(001)-cut slab of θ-Al$_{2}$O$_{3}$ (C2/m) with 2 cationic layers and vacuum on both sides, indexed on a 11.8 × 2.9 × 5.6 Å cell, bare by r2SCAN on r2SCAN+rVV10 geometries (remark: not checked against measurements) => energy of the crystal that it was cut from relative to the bulk α (corundum, R-3c) phase 54.6 meV per cation